Computed values

ZnGaSnSb3 (Imm2, orthorhombic)
functional: r²SCAN
ΔEf: -0.1 eV atom⁻¹

Si2Te (I-42m, tetragonal)
functional: HSE06
calculated Eg: 0.1 eV

BaMg3Ga2 (C2/m, monoclinic), B_i defect
functional: r²SCAN
E_bind (single B interstitial): -1.25 eV
volume occupied by a single inserted B atom: 11.3 Å3
M_tot(host cell + one B atom) − M_tot(host cell): 0.00 Bohr magnetons

NdAg6Zn6 (Immm), (121) surface
functional: r²SCAN
E_vac − EF: 4.1 eV